Computed values

formula, symmetry, system, functional, mean density of states in a window of roughly ±0.4 eV centred on EF [states/eV per atom]
Zr3Se2Te4, P-3m1, "Cl substituting for Se, 1 in 8", rVV10, 0.401